Computed values

| crystal | space group | system | theory | remark | net spin moment of the cell [μB] | largest spin moment on one atom [μB] |
|---|---|---|---|---|---|---|
| rhombohedral Al7NAs6 | R3 | magnesium substituting for aluminum (Mg_Al) (site 1 of 3), 1 out of 21 | DFT-LDA | doubtful | 0.001 | 0.000 |